Calculated properties

- Σ83 (735)[11-2] symmetric tilt grain boundary in fcc Al: r²SCAN + Landauer transport (remark: this method missed its lab check) specific resistance 0.405 fΩ m², mean electron reflection probability 36.1 %, G/A (Landauer) 0.8924 ×10¹⁵ S/m²
- the Σ87 (11 -7 2)[11-2] symmetric tilt grain boundary in bcc W: PBEsol+SOC + Landauer transport (remark: the same calculation in r2SCAN missed its lab check) specific resistance 1.43 fΩ m², mean electron reflection probability 52.7 %, G/A (Landauer) 0.3681 ×10¹⁵ S/m²
- CsCl-type RuAl(110) / 4 atomic planes of bcc Mo(110) / CsCl-type RuAl(110) junction, stack given from the bottom up, 2/4/2 in-plane cell matching, maximum strain 3.5%, parallel close-packed rows: r²SCAN + Landauer transport (remark: this method missed its lab check on sharp joins of pure metals; an idealized interface; it has moments that may be an artifact) specific resistance 5.30 fΩ m², mean electron reflection probability 87.6 %, G/A (Landauer) 0.1652 ×10¹⁵ S/m²
- boundary in a bicrystal of WC-type TaN twinned on (21-31): PBEsol + Landauer transport (remark: the same calculation in r2SCAN missed its lab check on pure metals' clean boundaries; sensitive to the cell, as the crystal has few channels) specific resistance 31.2 fΩ m², mean electron reflection probability 58.1 %, G/A (Landauer) 0.01862 ×10¹⁵ S/m²
- the asymmetric 45.0° grain boundary (4 -4 1)/(-1 -14 10) (Σ99) in CsCl-type NiAl: PBEsol + Landauer transport (remark: the same calculation in r2SCAN missed its lab check on pure metals' clean boundaries; a form of nearly equal energy has another resistance) specific resistance 0.723 fΩ m², average reflection probability R for electrons incident from the (4 -4 1) grain 43.2 %, average reflection probability R for electrons incident from the (-1 -14 10) grain 42.6 %, G/A (Landauer) 0.5936 ×10¹⁵ S/m²
- hcp Ru(0001) / 7 atomic planes of bcc Ta(110) / hcp Ru(0001) junction, bottom/middle/top, surface cell ratio 11:9:11, ε<sub>max</sub> = 0.1%, in-plane rotation of close-packed rows between adjacent crystals 5° (lower interface), 5° (upper interface): LAK + Landauer transport (remark: the same calculation in r2SCAN missed its lab check on sharp joins of pure metals; an idealized interface) specific resistance 1.35 fΩ m², mean electron reflection probability 69.7 %, G/A (Landauer) 0.5142 ×10¹⁵ S/m²
- Si-terminated fluorite CoSi2(111) / CsCl-type IrAl(110) junction, listed from the bottom up, strained by up to 2.3%, each crystal's close-packed rows turned from the last one's by 9°: PBEsol+SOC + Landauer transport (remark: the same calculation in r2SCAN missed its lab check on sharp joins of pure metals; an idealized interface) specific resistance 5.46 fΩ m², average electron backscattering probability at the interface for incidence from the lower CoSi<sub>2</sub> 84.1 %, mean backscattering probability for electrons from the upper IrAl 58.2 %, G/A (Landauer) 0.1302 ×10¹⁵ S/m²
- Ir-Ir contact between fcc (111) faces with interfacial C at 6.9 at/nm², bottom-up layer sequence, 0° between close-packed rows, leads aligned with one another: r²SCAN + Landauer transport (remark: this method missed its lab check on sharp joins of pure metals; an idealized interface) specific resistance 0.619 fΩ m², mean electron reflection probability 54.0 %, G/A (Landauer) 0.8720 ×10¹⁵ S/m²
- asymmetric 35.4° grain boundary (1 -4 1)/(-11 -4 5) (Σ27) in CsCl-type IrAl: PBEsol+SOC + Landauer transport (remark: the same calculation in r2SCAN missed its lab check on pure metals' clean boundaries; may not be converged) specific resistance 8.34 fΩ m², average reflection probability R for electrons incident from the (1 -4 1) grain 72.2 %, average reflection probability R for electrons incident from the (-11 -4 5) grain 72.1 %, G/A (Landauer) 0.08646 ×10¹⁵ S/m²
- bcc W(110) / C54 TiSi2(001) junction, written from lowest layer to highest, supercell of 11:4 surface cells, strained by no more than 1.7%, each crystal's close-packed rows at 12° to those just beneath, a-axis shortest, c-axis longest: PBEsol+SOC + Landauer transport (remark: the same calculation in r2SCAN missed its lab check on sharp joins of pure metals; an idealized interface) specific resistance 2.05 fΩ m², average electron reflection coefficient, incident from the bottom W 63.4 %, mean backscattering probability for electrons from the upper TiSi<sub>2</sub> 48.3 %, G/A (Landauer) 0.2730 ×10¹⁵ S/m²
- hcp Ru(0001) / 7.1 O atoms per nm² / fcc Rh(111) junction, lowest layer listed first, strain within 0.3%, close-packed rows parallel: LAK + Landauer transport (remark: the same calculation in r2SCAN missed its lab check on sharp joins of pure metals; an idealized interface) specific resistance 0.642 fΩ m², average electron reflection coefficient, incident from the bottom Ru 49.9 %, average probability that an electron coming from the upper Rh is reflected 60.9 %, G/A (Landauer) 0.8641 ×10¹⁵ S/m²
- N-terminated rock-salt TiN(111) / MnP-type NiSi(010) junction, bottom-to-top order, 15:4 surface-cell match, maximum strain 3%, 6° twist between close-packed rows of successive crystals: LAK + Landauer transport (remark: the same calculation in r2SCAN missed its lab check on sharp joins of pure metals; an idealized interface) specific resistance 2.90 fΩ m², average electron backscattering probability at the interface for incidence from the lower TiN 81.6 %, mean backscattering probability for electrons from the upper NiSi 57.9 %, G/A (Landauer) 0.2405 ×10¹⁵ S/m²